Computed values

Ge3Si12Sn (space group P1) by DFT-PBEsol => lattice constant a 3.913 Å, lattice constant b 3.913 Å, unit cell dimension c 25.75 Å
Au4Ca3 (space group R-3), gallium atom occupying a gold lattice site (site 1 of 3), 1 in 16 by DFT-r2SCAN => lattice constant a 13.85 Å, unit cell dimension c 5.880 Å, mean dopant-site bond length (CN = 8) 2.965 Å, relative change in volume per atom 0.243 %
Co6PtRh (space group P4/mmm), copper atom occupying a platinum lattice site, 1 in 4 by DFT-PBEsol => lattice constant a 3.580 Å, unit cell dimension c 7.135 Å, mean dopant-site bond length (CN = 12) 2.496 Å, relative change in volume per atom -1.099 %
Ba2Pt5Cu5 (space group Pmmm) by DFT-r2SCAN => lattice constant a 4.090 Å, lattice constant b 5.570 Å, unit cell dimension c 9.350 Å
HfPt2SSe5 (space group P3m1), phosphorus atom occupying a selenium lattice site (site 5 of 5), 1 in 20 by r2SCAN+D3(BJ) => lattice constant a 3.700 Å, unit cell dimension c 16.35 Å, mean dopant-site bond length (CN = 3) 2.530 Å, relative change in volume per atom -2.762 %
Cu3N (space group Pm-3m) by DFT-r2SCAN => lattice constant a 3.789 Å; vs measured: a = 3.815 Å (D0_9)
AlFe3 (space group Fm-3m), mercury atom occupying an aluminum lattice site, 1 in 8 by DFT-r2SCAN => lattice constant a 5.826 Å, mean dopant-site bond length (CN = 8) 2.592 Å, relative change in volume per atom 2.101 %
SiCl2 (space group Pnma), As substituting for Si, 1 in 8 by r2SCAN+D3(BJ) => lattice constant a 6.326 Å, lattice constant b 4.159 Å, unit cell dimension c 12.68 Å, mean dopant-site bond length (CN = 2) 2.156 Å, relative change in volume per atom 1.093 %
Ni7Sc (space group P-6m2), palladium atom occupying a nickel lattice site (site 3 of 3), 1 in 21 by DFT-PBEsol => lattice constant a 5.073 Å, unit cell dimension c 4.113 Å, mean dopant-site bond length (CN = 12) 2.577 Å, relative change in volume per atom 1.784 %
TaSn2SSe5 (space group P3m1), Sb substituting for Sn (next to 6 Se), 1 in 8 by r2SCAN+D3(BJ) => lattice constant a 3.692 Å, unit cell dimension c 18.56 Å, mean dopant-site bond length (CN = 6) 2.725 Å, relative change in volume per atom 0.368 %
Zr10Ga3Bi3 (space group P-62m), Ta substituting for Zr (next to 3 Bi, 3 Ga and 2 Zr), 10% Ta by DFT-r2SCAN => lattice constant a 8.364 Å, unit cell dimension c 5.715 Å, mean dopant-site bond length (CN = 8) 2.905 Å, relative change in volume per atom -1.782 %
Al8Mo2W (space group C2/m) by DFT-r2SCAN => lattice constant a 9.153 Å, lattice constant b 3.640 Å, unit cell dimension c 10.03 Å
TaNbNi (space group Fmmm), Mn substituting for Ni, 1 in 12 by DFT-r2SCAN => lattice constant a 4.881 Å, lattice constant b 8.655 Å, unit cell dimension c 8.827 Å, mean dopant-site bond length (CN = 10) 2.584 Å, relative change in volume per atom 0.106 %
ZnAl3, (110) film, about 8 Å thick ({100} on the underlying cubic axes) by DFT-PBEsol => lattice constant a 4.000 Å, lattice constant b 7.851 Å, average nearest-neighbor distance 2.769 Å, thickness d from the bottommost to the topmost atom 6.119 Å
Au4PdY (space group R3m), platinum atom occupying a palladium lattice site, 25% Pt by DFT-r2SCAN => lattice constant a 5.439 Å, unit cell dimension c 13.34 Å, mean dopant-site bond length (CN = 6) 2.737 Å, relative change in volume per atom 0.181 %
Mg3Pb5S8 (space group Amm2) by DFT-r2SCAN => lattice constant a 5.822 Å, lattice constant b 7.983 Å, unit cell dimension c 16.19 Å
Al3CuY2 (space group P6_3/mmc) by DFT-r2SCAN => lattice constant a 5.542 Å, unit cell dimension c 8.671 Å, ρ_calc 4.641 g/cc, average nearest-neighbor distance 2.847 Å, min. internuclear distance 2.695 Å
RuZn6 (space group Fm-3m), copper atom occupying a zinc lattice site, 1 in 24 by DFT-r2SCAN => lattice constant a 7.457 Å, mean dopant-site bond length (CN = 10) 2.598 Å, relative change in volume per atom -0.469 %
A15 IrNb3, cobalt atom occupying a niobium lattice site, 1 in 24 by DFT-r2SCAN => lattice constant a 5.125 Å, mean dopant-site bond length (CN = 14) 2.945 Å, relative change in volume per atom -1.446 %
β-GaS, zirconium atom occupying a gallium lattice site, 1 in 16 by r2SCAN+D3(BJ) => lattice constant a 3.607 Å, mean dopant-site bond length (CN = 4) 2.491 Å, relative change in volume per atom 2.026 %
CsS2SeTi (space group P-1) by DFT-PBEsol => lattice constant a 6.242 Å, lattice constant b 7.627 Å, unit cell dimension c 7.776 Å, ρ_calc 3.553 g/cc, average nearest-neighbor distance 2.552 Å, min. internuclear distance 2.281 Å
Mg6Si2N (space group Fm-3m), Co substituting for Mg, 1 in 48 by DFT-r2SCAN => lattice constant a 8.453 Å, mean distance between the dopant and the closest atom 2.107 Å, relative change in volume per atom -0.303 %
CoRuTaZn (space group F-43m) by DFT-r2SCAN => lattice constant a 6.010 Å, ρ_calc 12.43 g/cc, average nearest-neighbor distance 2.603 Å, min. internuclear distance 2.603 Å
AgMg5Rh (space group P4/mmm) by DFT-r2SCAN => lattice constant a 4.572 Å, unit cell dimension c 6.577 Å